DFT results

formula & space group & case & theory & remark & energy measured from that of the P1 ordering with an unlike-pair fraction of 100% [meV/atom] \\
\hline
AlGaMgSe$_{2}$TeS & P1 & P1 atomic arrangement with 50% mixed pairs & B1WC & doubtful: it includes the strain energy of another functional's geometry & 8.071 \\
ordered Cd$_{0.5}$Hg$_{0.5}$VO$_{3}$ & P1 & - & HSE & doubtful: it includes the strain energy of another functional's geometry & 6.200 \\